| crystal | symmetry | method | colour CIELAB (L*) | colour CIELAB (a*) | colour CIELAB (b*) | colour CIELAB (C*) |
|---|---|---|---|---|---|---|
| Al₇ZnBa₂ | P4̄m2, #115 | r2SCAN | 82 | 0.00 | -2 | 2 |